Calculated properties

When Mo2SSe7W2 (P3m1, no. 156) ((0001) in-plane biaxial strain of -2.4%, no out-of-plane cell relaxation) is calculated with DFT-LDA, the calculated band gap is 0.53 eV.